DFT results

With r2SCAN on r2SCAN+rVV10 geometries, we obtain for the reaction Si-H + NH3 → Si-NH2 + H2 of one molecule with one Si-H bond in hydrogenated amorphous silicon carbon nitride (SiCN:H) with 21 at.% H (model composition Si46N32C26H28) (lowest identified by screening such bonds) (remark: the same calculation in r2SCAN+rVV10 missed its lab check on reaction energies; the glass is a bond-switching model; this glass's gap and easiest reactions may be those of defects) a reaction energy (from the free gas and the empty glass, with the by-product removed to the gas, negative if favourable) of -0.71 eV.
With ωB97M-V/C-PCM//B3LYP-D4, we obtain for Si–N bond cleavage by H2O in the hydrogen-rich nitride or polysilazane cluster model SiH3-NHSiH3 in aqueous solution (associative pathway in pure water, 3 extra explicit H2O) (remark: this method missed its lab check; the change with temperature is unreliable; ωB97M-V's Si-N barriers are far below those from measured etch rates) a log10 of the Eyring rate per bond in s⁻¹ (80 °C, in pure water) of -3.6 and a log10 of the Eyring rate per bond in s⁻¹ (160 °C, in pure water) of -2.0.